DFT results

PBEsol on HSE06 geometries predicts that an O vacancy with added 2 F (charge 0; 0.7 Å into the orthorhombic Hf0.5Zr0.5O2 from the interface; nearest its centre are F at 0.9 Å, F at 1.4 Å and Zr at 1.8 Å) in a stack of orthorhombic-phase (100) Hf0.5Zr0.5O2 on top of a-SiO2 (remark: atoms' shifts narrowly missed their lab check; one small model of the interface; the alloy is an ordered stand-in) has a defect-induced initial-state O 1s binding-energy shift for one atom 2.9 Å from the defect center (higher-valued of 2 site types at that distance) of 0.01 eV, an initial-state shift in the 1s binding energy of one oxygen atom caused by the defect centered 3.0 Å away of 0.22 eV, an initial-state shift in the 1s binding energy of one oxygen atom caused by the defect centered 3.1 Å away of 0.36 eV, a defect-induced O 1s XPS binding energy shift in the initial-state approximation, averaged over the 3 atoms forming the lower-valued of 2 sets located 3.3 Å from the center of the defect of -0.05 eV, a defect-induced initial-state O 1s binding-energy shift for one atom 3.3 Å from the defect center (higher-valued of 2 site types at that distance) of 0.03 eV and a defect-induced ΔEB(Si 2p) (initial state, one atom 3.4 Å from the defect center, lower of 2 distinct values there) of -0.31 eV.